We ran GGA-PBE on ordered SnS0.5Se0.5 in R-3m and found that its bulk modulus K is 50 GPa. We ran rev-vdW-DF2 on RuCoSn8 in I-4c2 and found that its formation energy per atom is -0.10 eV/atom.